- Hf2In8O15 (C2/c, #15), wavelength: 633, thickness: 10: r2SCAN, from the optical spectrum Drude plasma frequency 2.68 eV
- Al15HfTb4 (R-3m, #166): r2SCAN, from the optical spectrum Drude plasma frequency 3.98 eV
- tin sesquiselenide (P-3m1, #164): r2SCAN, from the optical spectrum Drude plasma frequency 3.15 eV
- Nb3TiSr4O12 (Im-3m, #229): r2SCAN, from the optical spectrum Drude plasma frequency 4.18 eV